[PBEsol] ordered Ga0.5Al0.5Sb0.5As0.5 [Cm], 2 + 2 superlattice: formation energy = -0.21 eV per atom
[RPBE] HfSnGeSiO8 [I-4], 1 + 1 superlattice (remark: doubtful): directionally averaged hole effective mass (harmonic mean) = 1.410 m0
[PBE+rVV10L] InGaSSe, sheet, two layers, parallel, Se over S (remark: doubtful): IP = 6.27 eV
[PBE+D3(BJ)] ZrSnS3Se [P3m1]: atomic volume = 23.0 Å^3/atom
[r2SCAN+rVV10] CdInAlS4, two-dimensional crystal, two layers, turned 180°, S over S: calculated E_gap = 1.32 eV
[PET-OMAD-S+D3(BJ) (machine-learned potential)] La4SbBi3 [Pm-3m]: atomic volume = 33.7 Å^3/atom
[rev-vdW-DF2] PdBr2 [C2/c]: formation energy = -0.49 eV per atom [observed: PdBr2 (P21/c): formation enthalpy -104.2 kJ/mol (298 K)]
[PBEsol+D3(BJ)] ordered AlTe0.5Se0.5, two-dimensional crystal (remark: doubtful): IP = 5.23 eV